Calculations on a silicon atom occupying a hafnium lattice site in HfZrO4 (space group P-1) (chemically ordered alloy) with r²SCAN with HSE06 band edges (remark: a further charge may be stable) yield a lowest stable charge of -2 e.

With r²SCAN with HSE06 band edges, we obtain for a tin atom occupying a carbon lattice site in 4H-SiC (space group P6_3mc) (site 2b, first coordination shell 4 × Si, average site–Si distance 1.88 Å) a lowest stable charge of 0.00 e.